Computed values

With DFT-PBEsol, we obtain for W on the Co site at the CSL interface between Si-terminated CoSi₂(111) and N-terminated TaN(0001) in the WC structure (one solute atom per 0.86 nm², matched at 7:12 surface cells, rotated by 10.9°, TaN strained by -2.2% and -2.2%) (remark: the same calculation in r2SCAN missed its lab check; an idealized interface, with no sites tried inside the TaN; a lower structure may exist; the clean interface may be only metastable; the conductor would break within itself first; the fracture surfaces are metastable) a change in Griffith work of interfacial separation per solute atom (Rice-Wang, negative if embrittling), solute on the CoSi₂ fracture surface of 1.82 eV.

With transition-state theory on r2SCAN+rVV10, we obtain for a single Mn adatom on monolayer MoTe₂ (remark: this method missed its lab check on barriers) an adatom hop rate per path along the easy diffusion direction at 25 °C of 3.1e+08 s⁻¹, an adatom hop rate per path along the easy diffusion direction at 100 °C of 2.1e+09 s⁻¹, an adatom hop rate per path along the easy diffusion direction at 250 °C of 1.9e+10 s⁻¹ and an adatom hop rate per path along the easy diffusion direction at 400 °C of 6.4e+10 s⁻¹.

Calculations on gaseous BCl(AsH3) (name: (arsine)chloroboron) with G0W0@ωB97X-D3(BJ)//ωB97X-D3(BJ) yield a BE of occupied level 1 (levels counted from the highest, degeneracies grouped) of 9.4 eV, a BE of occupied level 2 (levels counted from the highest, degeneracies grouped) of 10.6 eV, a BE of occupied level 3 (levels counted from the highest, degeneracies grouped) of 13.0 eV, a BE of occupied level 4 (levels counted from the highest, degeneracies grouped) of 13.7 eV and a BE of occupied level 5 (levels counted from the highest, degeneracies grouped) of 17.2 eV.

With r2SCAN+rVV10, we obtain for polar orthorhombic Hf₀.₇₅Zr₀.₂₅O₂ (space group 29) with cation-site Mg at 6.25% and compensating O vacancies on 3.12% of the O sublattice (stress-free, one quasi-random Hf23Zr7Mg2O62 cell, single domain, axis 1 the long one and 3 along the polarization as counted from fluorite) (remark: not checked against measurements) a piezoelectric stress constant e33 of -0.85 C/m², a piezoelectric stress constant e31 of -0.77 C/m², a piezoelectric stress constant e32 of -1.10 C/m², a piezoelectric stress constant e15 of -0.01 C/m² and a piezoelectric stress constant e24 of 0.66 C/m².

Calculations on the complex formed by Ti substituting for Hf and a Si-on-Hf antisite (TiHf–SiHf) in hafnon (HfSiO₄) (charge 0, atom: Si with 5 O at 1.72 to 1.91 Å and 1 Si at 2.55 Å, part of the defect) with HSE06 ΔSCF on r2SCAN geometries (remark: such values missed their lab check; the frozen core may make Si's shifts 10 to 20% too large) yield a Si 2p XPS chemical shift relative to the defect-free host of 2.42 eV.

Calculations on NiCp2 adsorbed on bare monoclinic HfO2(-111) (coverage 0.76 per nm², intact) with r2SCAN+rVV10 (remark: not checked against measurements) yield an Ead (negative values indicate attraction to the surface) of -1.05 eV.

Calculations on a Hf atom (bonded to 4 Cl, and to F of the surface) of intact adsorbed HfCl4 on fluorinated anatase TiO₂(101), with 5.2 terminal F and 5.2 bridging F per nm² (coverage 0.86 per nm²) with PBEsol ΔSCF on r2SCAN+rVV10 geometries (remark: not checked against measurements; less sure for a transition metal in a compound) yield a Hf 4f7/2 binding energy shift relative to Hf bonded to 4 Cl in gas-phase HfCl₄ of -1.44 eV.

Calculations on Pt in an interstitial position (Ptᵢ) in lead zirconium titanium oxide (Pb₂ZrTiO₆) in R3m, #160 (with the pure elements as reservoirs) with r2SCAN with HSE06 band edges (remark: a lower state may be missing; not checked against measurements) yield an E_form (EF at midgap) of 2.64 eV and a q minimizing the formation energy E_f(q) at EF = Eg/2 above the VBM of 2 e.

Calculations on an O atom (bonded to 4 In; 2.76 Å from the defect) at an O vacancy (charge +2; the missing O was bonded to 3 In; nearest metals In at 2.3 Å, In at 2.5 Å, In at 2.8 Å, In at 3.0 Å and In at 3.1 Å) in amorphous multicomponent oxide with In, Ga and Zn cations in a mole ratio of 4:1:1 with DFT-r2SCAN (remark: not checked against measurements; a learned potential made the glass; without the cell's charged background, about 0.2 eV higher per unit of positive charge; with the core hole its sign may differ) yield an initial-state chemical shift of the O 1s binding energy from its mean in the defect-free film of 0.65 eV and an initial-state ΔBE(O 1s) vs. the same atom without the defect of 0.51 eV.

Calculations on a Ga atom (bonded to 4 O; 3.70 Å from the defect) at an O vacancy holding one H (charge +1; as H on metal; the missing O was bonded to 3 Ga; nearest metals Ga at 1.7 Å, Ga at 2.0 Å, Ga at 2.3 Å, Ga at 3.3 Å and In at 3.5 Å) in amorphous ternary oxide containing indium and gallium in a mole ratio of 1 to 1 with HSE06 on r2SCAN geometries (remark: such values missed their lab check; a learned potential made the glass) yield a C_Q (e²qQ/h) of ⁷¹Ga of 16.9 MHz.

With rev-vdW-DF2, we obtain for atomic C on CHC-precovered Ir(211) (3.7 CHC/nm²) (1.09 nm² cell) (remark: this method missed its lab check on clean surfaces; the search may have missed a lower arrangement of the layer) a formation energy referenced to gas-phase CH₄ and H₂ of 1.73 eV and a change in adsorption energy relative to the clean surface (positive = weaker binding) of 0.46 eV.

With r2SCAN+rVV10, we obtain for an O atom (in C6H14O3V; bonded to C and V; accepting an H bond from O; one of 2 alike) of the adsorbed product of the step O-H* + VO(OiPr)3 → O-VO(OiPr)2* + iPrOH on hydroxylated α-Al2O3(0001), with 15.3 bridging OH per nm² (coverage 0.73 per nm²) (remark: the product may have lower forms) a bonded O–C distance of 1.43 Å, a bonded O–V distance of 1.79 Å, a H···A hydrogen-bond length (accepted from O) of 1.89 Å and a vertical distance above the highest heavy atom of the adsorbate-free surface of 2.4 Å.

With DFT-r2SCAN, we obtain for grain boundary diffusion of Mn in bcc Mo along the Σ3(111)[11̄0] symmetric tilt boundary (remark: this method missed its lab check) a solute segregation energy from the preferred site in bulk molybdenum (negative for binding) of -0.55 eV.

Calculations on a Zn atom (bonded to 4 O; 3.95 Å from the defect) at an O vacancy holding two H (charge +2; as one H on metal and a hydroxyl; the missing O was bonded to 2 Ga and 1 Zn; nearest metals Zn at 1.7 Å, Ga at 1.8 Å, Ga at 3.0 Å, Ga at 3.1 Å and Ga at 3.6 Å) in amorphous Ga-Zn oxide (Ga:Zn = 1:1) with LAK on r2SCAN geometries (remark: such values missed their lab check; a learned potential made the glass; includes a lasting rearrangement of the glass) yield a ⁶⁷Zn NMR quadrupolar coupling parameter C_Q of 22.2 MHz.

Calculations on mercury replacing zinc at the intrinsic stacking fault on the (111) plane in zinc sulfide (ZnS) in F4̄3m, #216 (charge 0) with PBEsol on r2SCAN geometries (remark: not checked against measurements) yield a segregation energy at the site closest to the fault plane (negative = bound) of -0.009 eV and a ΔE_seg (most favorable site near the fault, negative = segregation favored) of -0.011 eV.

With RPBE, we obtain for an adatom of palladium on the (001)-oriented surface of MnP-type PdSi terminated by silicon atoms (ideal cut, lowest-energy termination) (remark: not checked against measurements; its lowest form is 2 × Si vacancy plus 2 × Si adatom plus Pd adatom; a lower form of the defect may exist; may depend on the cell's size; may not be converged with the cell's size; this ideal face wouldn't be stable in equilibrium) an E_f,eff (300 °C, stoichiometric bulk reference) of -1.90 eV.

With DFT-HSE06, we obtain for La on Zr's site next to Si on Hf's site in HfZrO4 in Pc (polar orthorhombic phase, Hf and Zr in alternate (001) planes, charge 0, spin 1/2, about C1 symmetry, nucleus: Si with 4 O at 1.66 to 1.70 Å, part of the defect, 2.81 Å from the atom with the most spin) (remark: a lower, rearranged state exists; the isotropic part lacks core polarization) a smallest-magnitude principal value of the ²⁹Si hyperfine tensor of 0.84 MHz, a ²⁹Si hyperfine parameter A2 (principal values ordered by magnitude) of 2.06 MHz and a largest-magnitude principal component of A(²⁹Si) of 2.08 MHz.

With r2SCAN with HSE06 band edges + a hydrogenic model with r2SCAN's band mass, we obtain for interstitial K in Aurivillius-phase SrBi2Ta2O9 in Cmc21 (remark: a lower state may be missing; the host's gap is unsure) a charge-state transition level (0/+) referenced to the VBM of 3.77 eV and a charge-state transition level (0/+) under the CBM of 0.00 eV.

Calculations on a Ga atom (with a share of the trapped electrons; neighbours O at 1.90, 1.92 and 1.93 Å; nearest metal Ga at 2.54 Å; 1.48 Å from the defect) at an O vacancy (charge 0; the missing O was bonded to 2 Ga and 1 Zn; nearest metals Ga at 1.5 Å, Ga at 1.7 Å, Zn at 2.0 Å, Zn at 3.5 Å and Ga at 3.6 Å) in amorphous In-Ga-Zn oxide (In:Ga:Zn = 1:1:2) with HSE06 ΔSCF on r2SCAN geometries (remark: not checked against measurements; a learned potential made the glass) yield a gallium 2p core-level binding energy minus its mean value in the film without defects of -0.24 eV.

With HSE06 on r2SCAN geometries, we obtain for a Ga atom (bonded to 4 O; to 5 O without the defect; 2.59 Å from the defect) at an O vacancy (charge +2; the missing O was bonded to 1 In and 2 Ga; nearest metals Ga at 2.6 Å, In at 2.7 Å, In at 2.9 Å, Ga at 2.9 Å and Ga at 3.5 Å) in amorphous In-Ga oxide (In:Ga = 2:1) (remark: such values missed their lab check; a learned potential made the glass; includes a lasting rearrangement of the glass) a C_Q (e²qQ/h) of ⁷¹Ga of 15.4 MHz.

With PBEsol on r2SCAN+rVV10 geometries, we obtain for a zero-bias MIM junction of FE HfO₂(111) (Pca2_1) with Ru(0001) on both sides (6 cation planes thick, hcp Ru strained to fit the film, abrupt single-domain model, polarization counted from cubic fluorite, with 1 O removed for each outermost cation at its top interface, polarized toward the top interface) (remark: not checked against measurements; includes any change in the interface's reconstruction) an uncorrected ΔE_red (stoichiometric → reduced interface, vs. O₂ at 0 K) of 4.09 eV per O removed.

Calculations on a B-on-N antisite (BN) in h-BN (net spin 1 μB at charge -1 and 0 μB at charge -2) with DFT-r2SCAN (remark: one vibration describes it poorly; such barriers missed their lab check, and real ones can be far lower) yield a classical electron-capture energy barrier from the crossing of the configuration-coordinate curves, initial charge -1 of 0.02 eV and a Marcus-theory energy barrier to electron capture, initial charge -1 of 0.02 eV.

With DFT-PBEsol, we obtain for hafnium atoms randomly occupying silicon lattice sites in nickel silicide (NiSi) in Pnma, #62 (12.0 per 100 lattice sites, or 24% of the Si sites) (remark: the lattice partly rebuilt itself on relaxing; a cell changed shape, which a film might not allow; not fully relaxed) a typical dNN(Hf–Hf) of 3.19 Å, a typical distance d(Hf–Si) to the closest Si atom of 2.77 Å, a typical distance d(Hf–Ni) to the closest Ni atom of 2.55 Å, a typical dNN(Si–Si) of 2.62 Å, a typical distance d(Si–Ni) to the closest Ni atom of 2.26 Å and a typical dNN(Ni–Ni) of 2.47 Å.

Calculations on an O atom (neighbours Ga at 1.86 Å (which has 4 O), In at 2.16 Å (5 O), In at 2.46 Å (6 O); 2.06 Å from the defect) at an O vacancy (charge +2; the missing O was bonded to 2 In and 1 Ga; nearest metals Ga at 2.1 Å, In at 2.4 Å, In at 2.4 Å, In at 3.5 Å and Ga at 3.7 Å) in amorphous multicomponent oxide with In, Ga and Zn cations in a mole ratio of 3:2:1 with LAK with a full core hole on r2SCAN geometries (remark: such values missed their lab check; a learned potential made the glass) yield an O K-edge XAS onset shift vs. the same atom in the defect-free structure of -0.77 eV and an E_centroid(with defect) − E_centroid(without defect) for the same atom's O K-edge absorption of -0.23 eV.

With rev-vdW-DF2, we obtain for the band of the O-H stretch of OH bonded to Hf and Si (one mode per cell) at the reacting site after the step O-Hf(OMe)3* → O-HfH(OMe)2* + H2C=O (earlier: Hf(OMe)4 monomer binds at O-H and loses OMe as MeOH) on α-cristobalite SiO₂(101) surface with 4.9 single silanol groups per nm² (1.6 nm² cell) (remark: not checked against measurements; the product may have lower forms) an IIR per cell (E ⊥ surface) of 5.6 km/mol.

Calculations on a bilayer of GaSe-type GaInTe2 (Te-Ga-In-Te from the bottom) in AbbA BccB stacking (sites lettered from the bottom, anions in capitals) with optB86b-vdW (remark: not checked against measurements) yield an electrostatic potential difference (vacuum above minus vacuum below) of -244.3 mV, an interlayer C-mode frequency (rigid-layer approximation) of 13.0 cm⁻¹ and a rigid-layer LBM frequency of 20.8 cm⁻¹.

Calculations on an individual Mn adatom at the Au(111) B-step with triangular microfacets with r2SCAN+rVV10 (remark: this method missed its lab check on metal adatoms; probably depends on the cell's size; one such structure, met by chance) yield an E_ads relative to the isolated atom, incorporated or surface-restructured configuration of -3.743 eV.

Calculations on interstitial O next to interstitial O in hexagonal La2O3 in P-3m1 (charge -1, spin 1/2, about C1 symmetry, nucleus: La with 7 O at 2.34 to 2.75 Å, 4.83 Å from the atom with the most spin) with r2SCAN on HSE06 geometries (remark: this charge is never the stable one; the isotropic part lacks core polarization) yield an isotropic part of the ¹³⁹La hyperfine tensor of 41.7 MHz and a b(¹³⁹La) (A∥ = a_iso + 2b) of 7.85 MHz.

Calculations on a Bi monomer on bare RuAl(110) with rev-vdW-DF2 yield a nearest-neighbour distance to Ru at the preferred adsorption site of 2.67 Å, a perpendicular height over the clean surface's highest atom, in the most favorable site of 2.20 Å, a Bader charge at the lowest-energy site of 0.14 e and an abs(μ_spin) on the adatom (Hirshfeld, lowest site) of 0.00 μ_B.

With ωB97M-V/SMD//B3LYP-D4 with 12 explicit outer waters, we obtain for the reaction [Ga(C₃H₄N₂)₂(H₂O)₄]³⁺ ⇌ [Ga(C₃H₄N₂)₂(OH)(H₂O)₃]²⁺ + H⁺ in aqueous solution (ligand, in any protonation state: pyrazole) (remark: this method missed its lab check; the method's mean absolute error on like measurements is 1.6 log units) a pKa (25 °C) of 4.1 and a standard reaction Gibbs energy at 25 °C of 23.2 kJ/mol.

With DFT-r2SCAN, we obtain for the O atom (of those within 4 Å) whose 1s level changes most at an O vacancy (charge +2) in amorphous In-Zn oxide (In:Zn = 1:2) (remark: such values missed their lab check; a learned potential made the glass; some sites aren't minima in HSE06; some sites include a lasting rearrangement of the glass) a mean absolute nuclear quadrupole coupling constant C_Q of oxygen-17 across the 10 sites bonded to 1 indium and 3 zinc neighbours of 2.83 MHz and a ⟨abs(C_Q)⟩ of ¹⁷O over 5 sites bonded to 4 Zn of 2.98 MHz.

With DFT-HSE06, we obtain for Ag substituting for Ge (AgGe) in rutile GeO₂ in P4₂/mnm, #136 (charge 0, spin 1/2, about D2h symmetry, nucleus: O with 2 Ge at 1.82 Å and 1 Ag at 2.05 Å, 2.05 Å from the atom with the most spin, mean of 2 alike) a p-projected spin magnetization within the atom's PAW sphere of 0.153 electrons.